Compound & Symmetry & Case & Theory & Result & measured \\
\hline
Ba₃Sc₄O₉ & R3̄ & gap: HSE06, wavelength: 589, thickness: 500 & an independent-particle absorption spectrum (r²SCAN, shifted to HSE06's gap) & calculated absorption onset offset E_onset − Eg 0.31 eV; refractive index at 589 nm 2.04; birefringence at 589 nm 0.062 & - \\
Mg₇SnSb₈F₄₀ & P1 & - & r2SCAN & volume 14 A^3/atom & - \\
HfZr₂Ir₃ (114) surface & Immm & - & r2SCAN & WF 4.0 eV & - \\
Nb₅Ge₃ (112) surface & I4/mcm & - & r²SCAN+rVV10 & γ_surf 2.3 J/m^2 & - \\
CdAs2 & I4122 & - & r²SCAN+rVV10 & formation energy per atom -0.1 eV per atom & formation enthalpy -18 kJ/mol \\
MgCu₈ (110) surface & I4/mmm & - & r2SCAN & γ_surf 1.4 J/m^2 & - \\
defect chalcopyrite HgGa2S4 & I-4 & - & r2SCAN & ε_elec from r2SCAN 6.06 & - \\
inverse spinel Zn2SnO4 & Imma & interstitial Zn & r2SCAN & V(host + one Zn atom) − V(host) 24.5 Å³; net cell magnetic moment change ΔM for one added Zn atom 0.00 μ_B & - \\
Hf₄AlP (112) surface & I422 & - & r²SCAN+rVV10 & γ_surf 2.4 J/m^2 & - \\
FePt₅Ga₂ & Cmmm & - & r2SCAN & max. atomic moment 3.35 μ_B; saturation magnetic polarisation Js 0.00 T; magnitude of the spin polarization at the Fermi level 0.00 %; lowest energy among non-FM spin configurations, referenced to FM -7 meV per magnetic atom & - \\
Bi₂Sb₂S₃ & R3̄m & - & vdW-DF3-opt2 & magnetic moment 0.0 μB per atom & - \\
InGa₃Se₄ & P6₃mc & neutral Se monovacancy (V_{Se}), Se-rich growth conditions & r²SCAN+rVV10 & defect formation energy 1.8 eV & - \\
LiCuGa2Te4 & I-4 & (110) surface & r²SCAN+rVV10 & γ_surf 0.5 J/m^2 & - \\
Sr₃AlO & Pm3̄m & - & r2SCAN & max. atomic moment 0.29 μ_B; saturation magnetic polarisation Js 0.00 T; magnitude of the spin polarization at the Fermi level 0.00 %; lowest energy among non-FM spin configurations, referenced to FM -11 meV per magnetic atom & - \\
ζ-Mn2N & Pbcn & dilute S solute & r2SCAN & N-site substitutional solution enthalpy of S -0.36 eV; solution energy of S on the N site at saturation 1.85 eV; volume change per S atom substituting for N 14.1 Å³ & - \\
zinc(II) nitrate & Pa3̄ & - & r2SCAN & shear elastic modulus 14 GPa; E 37 GPa & - \\
Zr₅CuSb₃ & P6₃/mcm & - & r²SCAN+rVV10 & formation energy per atom -0.8 eV per atom & - \\
Pm₁₅ScSe₈O₄₈ & P1 & - & r2SCAN & formation energy per atom -2.5 eV per atom & - \\
eta-carbide W₃Mn₃C (111) surface & - & - & r2SCAN & γ_surf 2.5 J/m^2 & - \\
soda ash & C2/m & - & HSE06 & calculated minimum direct band gap 6.06 eV & - \\
zinc-blende SnGe (110) surface & - & - & r2SCAN & γ_surf 0.8 J/m^2 & - \\
Ca2AgZn3 & Cm & - & r²SCAN+rVV10 & formation energy per atom -0.3 eV per atom & - \\
TaNi₅Zn₂ (001) surface & I4/mmm & spin-paired calculation & r2SCAN & WF 4.2 eV & - \\
Ag2AuBr6 & P21/c & - & r2SCAN & bulk modulus K 14 GPa & - \\
BaGeTeO₆ & P6̄c2 & - & DD-r²SCANH with spin-orbit coupling & difference between the lowest direct and fundamental band gaps (E_dir − Eg) in DD-r2SCANH 0.32 eV & - \\
Ca5Ga2N4 & Cmce & - & r2SCAN & formation energy per atom -0.9 eV per atom & - \\
CuZn₃InS₅ & P1 & - & DD-r²SCANH with spin-orbit coupling & calculated electronic band gap 2.5 eV & - \\
BiSc₆Se₅ & C2/m & - & r2SCAN & formation energy per atom -1.6 eV per atom & - \\
Ni12CuGe3 & P4/mmm & (114) surface & r2SCAN & γ_surf 1.8 J/m^2 & - \\
CaNi₂P₂ (103) surface & I4/mmm & spin-paired calculation & r2SCAN & WF 3.8 eV & - \\
CeIrGe (101) surface & Pnma & - & RPBE & H adsorption energy (RPBE) -0.44 eV; DFT-RPBE OH adsorption energy -1.05 eV; ΔE(*H) − ΔE(*OH) (GGA-RPBE) 0.60 eV & - \\
PrIn7Se20 & Cm & - & r²SCAN+rVV10 & calculated density 5.39 g/cm³ & - \\